Calculated properties

Y2NBi (P4/nmm), -2% biaxial strain in the (110) plane; PBEsol; density of states within about 0.2 eV of the Fermi level 0.123 states/eV per atom; energy relative to the unstrained cell 11.32 meV/atom; mean in-plane stress, positive in tension -4.137 GPa
ThCr2Si2-type Ni₂LaAs₂; HSE06; density of states within about 0.2 eV of the Fermi level 0.298 states/eV per atom
SnPd₂Au₂Sb (I4mm, No. 107); LAK; density of states within about 0.2 eV of the Fermi level 0.432 states/eV per atom
Al₃Rh₂Ir (P4/mmm, No. 123); HSE06; density of states within about 0.2 eV of the Fermi level 0.155 states/eV per atom; shear modulus (Hill average) 126.1 GPa; Young's modulus (Hill average) 320.1 GPa; elastic constant C11 404.6 GPa; elastic constant C12 143.2 GPa; elastic constant C13 147.2 GPa
W₅Ti₃ (Pmm2, No. 25); BLYP; density of states within about 0.2 eV of the Fermi level 1.121 states/eV per atom
ZnSc₃N (P6₃/m, No. 176); revTPSS; density of states within about 0.2 eV of the Fermi level 0.474 states/eV per atom
InCuTi₂ (P4/mmm, No. 123); PBEsol; density of states within about 0.2 eV of the Fermi level 1.224 states/eV per atom; mean Fermi velocity 2.903 10⁵ m/s; spin polarisation near the Fermi level -4.23 %; largest spin moment on one atom 0.185 μB
In₅N₄P (R3m, No. 160), under uniaxial strain of -2.25% in the [0001] direction, other dimensions fixed; rev-vdW-DF2; density of states within about 0.2 eV of the Fermi level 0.066 states/eV per atom
Cu₃Mg₂As (R-3m, No. 166); r²SCAN; density of states within about 0.2 eV of the Fermi level 0.249 states/eV per atom
HfY₂O₃ (I4/mmm, No. 139); HSE06; density of states within about 0.2 eV of the Fermi level 0.233 states/eV per atom
Ni₆HfSb (P4/mmm, No. 123); r2SCAN+SOC; density of states within about 0.2 eV of the Fermi level 0.467 states/eV per atom
Ag₂CuCoSr₄N₂ (I4/mmm, No. 139); vdW-DF-cx; density of states within about 0.2 eV of the Fermi level 0.498 states/eV per atom; spin polarisation near the Fermi level -18.90 %; largest spin moment on one atom 1.018 μB